Simulation summary

Calculations on YZn₁₁ (210) in I4₁/amd, #141 with RPBE (remark: on (210), C next to Zn, O to Y and Zn) yield a dissociation barrier of adsorbed CO₂ (RPBE) of 0.55 eV, a RPBE energy barrier for dissociative chemisorption of CO₂(g) of 0.267 eV, a DFT-RPBE energy of side-by-side CO₂ dissociation products of -0.05 eV and a RPBE transition-state energy for CO₂ dissociation of 0.27 eV.
Calculations on the (2-1-13) surface of In6SnBr8 in R-3 with r2SCAN+rVV10 yield a surface formation energy of 0.20 J/m^2.
Calculations on Pt₄Cu₃Sb (114) in I4/mmm, #139 with r2SCAN meta-GGA yield a surface formation energy of 1.33 J/m^2.
With r2SCAN+rVV10, we obtain for La2ZrSe5 in Pnma a G-modulus of 35 GPa and an elastic modulus (E) of 91 GPa.